DFT results

At the PBE level, a (100) film of Al3N2As (about 10 Å thick (on the ordered crystal's own axes), with Sb for the outermost As) shows an electron affinity of 3.8 eV.